{"formula": "Mn3CoB4", "sg": "Pm, monoclinic", "xc": "DFT-PBEsol", "mass per unit volume [g cm⁻³]": 6.980, "average nearest-neighbor distance [Å]": 1.967, "cell length a [Å]": 4.021, "lattice parameter b [Å]": 2.991, "c lattice constant [Å]": 5.280, "cell angle beta (conventional cell) [deg]": 90.33}
{"formula": "SiGeCO6", "sg": "P2, monoclinic", "xc": "DFT-PBEsol", "mass per unit volume [g cm⁻³]": 3.146, "average nearest-neighbor distance [Å]": 1.495, "cell length a [Å]": 4.827, "lattice parameter b [Å]": 5.350, "c lattice constant [Å]": 4.830, "cell angle beta (conventional cell) [deg]": 118.0}
{"formula": "FeRu2Co3Ni6", "sg": "Cm, monoclinic", "xc": "DFT-PBEsol", "mass per unit volume [g cm⁻³]": 9.886, "average nearest-neighbor distance [Å]": 2.462, "cell length a [Å]": 4.337, "lattice parameter b [Å]": 7.516, "c lattice constant [Å]": 8.238, "cell angle beta (conventional cell) [deg]": 100.1}
{"formula": "TiRuV2O6", "sg": "R3", "xc": "DFT-PBE", "mass per unit volume [g cm⁻³]": 5.593, "average nearest-neighbor distance [Å]": 1.974, "cell length a [Å]": 4.969, "c lattice constant [Å]": 14.44, "Ti–neighbour distance averaged over the 6 closest atoms [Å]": 2.011, "Ru–neighbour distance averaged over the 6 closest atoms [Å]": 2.087}
{"formula": "In8Sb3PAs4", "sg": "R3m, rhombohedral", "xc": "DFT-PBEsol", "mass per unit volume [g cm⁻³]": 5.546, "average nearest-neighbor distance [Å]": 2.650, "cell length a [Å]": 8.807, "c lattice constant [Å]": 21.59, "P–neighbour distance averaged over the 4 closest atoms [Å]": 2.603, "Sb–neighbour distance averaged over the 4 closest atoms [Å]": 2.774}
{"formula": "hafnium titanate", "sg": "P321, trigonal", "xc": "DFT-PBEsol", "mass per unit volume [g cm⁻³]": 3.104, "average nearest-neighbor distance [Å]": 1.857, "cell length a [Å]": 5.976, "c lattice constant [Å]": 10.04, "Hf–neighbour distance averaged over the 4 closest atoms [Å]": 1.931, "experiment": "HfTiO4 (Pbcn): density 7.21 g/cm³"}
{"formula": "Si5GeN8", "sg": "I-4, tetragonal", "xc": "DFT-PBEsol", "mass per unit volume [g cm⁻³]": 3.905, "average nearest-neighbor distance [Å]": 1.749, "cell length a [Å]": 6.499, "c lattice constant [Å]": 6.547, "Ge–neighbour distance averaged over the 4 closest atoms [Å]": 1.834, "Si–neighbour distance averaged over the 4 closest atoms [Å]": 1.750}
{"formula": "Sr4SeS3", "sg": "Pm-3m, cubic", "xc": "DFT-r2SCAN", "mass per unit volume [g cm⁻³]": 3.832, "average nearest-neighbor distance [Å]": 3.054, "cell length a [Å]": 6.107, "Se–neighbour distance averaged over the 6 closest atoms [Å]": 3.054, "S–neighbour distance averaged over the 6 closest atoms [Å]": 3.054}
{"formula": "Al5AsP2Sb2", "sg": "P1", "xc": "DFT-PBE", "mass per unit volume [g cm⁻³]": 3.458, "average nearest-neighbor distance [Å]": 2.463, "cell length a [Å]": 5.834, "lattice parameter b [Å]": 7.118, "c lattice constant [Å]": 7.154, "As–neighbour distance averaged over the 4 closest atoms [Å]": 2.496}
{"formula": "AgTe2Se", "sg": "I4/mmm, tetragonal", "xc": "DFT-r2SCAN", "mass per unit volume [g cm⁻³]": 7.088, "average nearest-neighbor distance [Å]": 2.905, "cell length a [Å]": 5.809, "c lattice constant [Å]": 6.137, "Te–neighbour distance averaged over the 6 closest atoms [Å]": 2.959, "Se–neighbour distance averaged over the 6 closest atoms [Å]": 2.959}
{"formula": "SrAlInS4", "sg": "Ama2, orthorhombic", "xc": "DFT-PBE", "mass per unit volume [g cm⁻³]": 3.337, "average nearest-neighbor distance [Å]": 2.425, "cell length a [Å]": 10.67, "lattice parameter b [Å]": 10.57, "c lattice constant [Å]": 6.311, "In–neighbour distance averaged over the 4 closest atoms [Å]": 2.503}
{"formula": "Nb3SeS5", "sg": "Cm, monoclinic", "xc": "PBE+D3(BJ)", "mass per unit volume [g cm⁻³]": 5.053, "average nearest-neighbor distance [Å]": 2.476, "cell length a [Å]": 5.750, "lattice parameter b [Å]": 9.956, "c lattice constant [Å]": 6.241, "cell angle beta (conventional cell) [deg]": 107.7}
{"formula": "tin(IV) oxide", "sg": "P3121, trigonal", "xc": "DFT-PBE", "mass per unit volume [g cm⁻³]": 4.550, "average nearest-neighbor distance [Å]": 1.971, "cell length a [Å]": 5.464, "c lattice constant [Å]": 6.382, "Sn–neighbour distance averaged over the 4 closest atoms [Å]": 1.975, "experiment": "SnO2 (tetragonal, hexagonal or orthorhombic): density 6.95 g/cm³"}
{"formula": "Zn2AlCr3S8", "sg": "R-3m, rhombohedral", "xc": "DFT-PBE", "mass per unit volume [g cm⁻³]": 3.738, "average nearest-neighbor distance [Å]": 2.370, "cell length a [Å]": 7.106, "c lattice constant [Å]": 17.38, "Cr–neighbour distance averaged over the 6 closest atoms [Å]": 2.411, "Al–neighbour distance averaged over the 6 closest atoms [Å]": 2.416}
{"formula": "germanium(II) fluoride", "sg": "P41212, tetragonal", "xc": "DFT-PBE", "mass per unit volume [g cm⁻³]": 3.248, "average nearest-neighbor distance [Å]": 1.886, "cell length a [Å]": 5.193, "c lattice constant [Å]": 8.390, "Ge–neighbour distance averaged over the 4 closest atoms [Å]": 2.093, "experiment": "GeF2 (orthorhombic, P212121): density 3.64 g/cm³ (298 K)"}
{"formula": "LuAl3O6", "sg": "Cm", "xc": "DFT-PBE", "mass per unit volume [g cm⁻³]": 5.296, "average nearest-neighbor distance [Å]": 1.835, "cell length a [Å]": 12.40, "lattice parameter b [Å]": 3.103, "c lattice constant [Å]": 5.874, "cell angle beta (conventional cell) [deg]": 102.5}
{"formula": "NaNbO3", "sg": "C2/c", "xc": "DFT-r2SCAN", "mass per unit volume [g cm⁻³]": 3.937, "average nearest-neighbor distance [Å]": 1.991, "cell length a [Å]": 5.560, "lattice parameter b [Å]": 9.013, "c lattice constant [Å]": 11.06, "cell angle beta (conventional cell) [deg]": 93.91, "experiment": "NaNbO3 (lueshite, Pbcm): density 4.575 g/cm³ (X-ray density)"}
{"formula": "NaLiH2", "sg": "P4/mmm, tetragonal", "xc": "DFT-PBE", "mass per unit volume [g cm⁻³]": 1.169, "average nearest-neighbor distance [Å]": 2.241, "Na–neighbour distance averaged over the 6 closest atoms [Å]": 2.247, "Li–neighbour distance averaged over the 6 closest atoms [Å]": 2.247}
{"formula": "CdHgMgZnSe4", "sg": "Aem2", "xc": "DFT-PBE", "mass per unit volume [g cm⁻³]": 5.407, "average nearest-neighbor distance [Å]": 2.557, "cell length a [Å]": 8.553, "lattice parameter b [Å]": 8.557, "c lattice constant [Å]": 12.06, "Zn–neighbour distance averaged over the 4 closest atoms [Å]": 2.496}
{"formula": "Sn2GeC3N8", "sg": "Pm", "xc": "DFT-PBE", "mass per unit volume [g cm⁻³]": 5.302, "average nearest-neighbor distance [Å]": 1.600, "cell length a [Å]": 7.150, "lattice parameter b [Å]": 2.922, "c lattice constant [Å]": 7.727, "cell angle beta (conventional cell) [deg]": 117.3}
{"formula": "AlIn3Ga4As8", "sg": "P3m1, trigonal", "xc": "DFT-PBE", "mass per unit volume [g cm⁻³]": 5.021, "average nearest-neighbor distance [Å]": 2.517, "cell length a [Å]": 8.333, "c lattice constant [Å]": 6.872, "In–neighbour distance averaged over the 4 closest atoms [Å]": 2.637, "Al–neighbour distance averaged over the 4 closest atoms [Å]": 2.482}
{"formula": "Ga4AlAsP3Sb", "sg": "Cm, monoclinic", "xc": "DFT-PBEsol", "mass per unit volume [g cm⁻³]": 4.461, "average nearest-neighbor distance [Å]": 2.395, "cell length a [Å]": 20.64, "lattice parameter b [Å]": 3.976, "c lattice constant [Å]": 5.613, "cell angle beta (conventional cell) [deg]": 105.7}
{"formula": "Hf3ZrSe2S2Te4", "sg": "Cm, monoclinic", "xc": "PBE+D3(BJ)", "mass per unit volume [g cm⁻³]": 7.194, "average nearest-neighbor distance [Å]": 2.668, "cell length a [Å]": 26.39, "lattice parameter b [Å]": 3.758, "c lattice constant [Å]": 6.525, "cell angle beta (conventional cell) [deg]": 104.1}
{"formula": "NaLi2Sb", "sg": "P63mc", "xc": "DFT-PBEsol", "mass per unit volume [g cm⁻³]": 2.919, "average nearest-neighbor distance [Å]": 2.854, "cell length a [Å]": 4.806, "c lattice constant [Å]": 9.022, "Na–neighbour distance averaged over the 9 closest atoms [Å]": 3.136, "Li–neighbour distance averaged over the 9 closest atoms [Å]": 3.051}